According to r2SCAN, a (010)-oriented surface of monoclinic PtCu2Al (#12) (film thickness 4.2 Å) has an electron work function of 4.34 eV.